First-principles data

Within HSE06, AlGeSe3 (space group R-3) is found to have a calculated direct gap Eg^dir of 2.58 eV.